Simulation summary

Al-doped 4H-SiC (10^19.3 cm⁻³) grown at 2000 °C with an anion share of 1 by VASP (PBEsol with hybrid band edges) → log10 of the free hole concentration p in cm⁻³ 16.91, log₁₀(compensating charge density/cm⁻³) 15.92, supersaturation in energy terms -0.617 eV